First-principles data

formula  case  functional  shortest bond from adsorbate B to surface W [Å]
BH3 adsorbed on bare W(110)  coverage 0.88 per nm², intact  vdW-DF2  2.33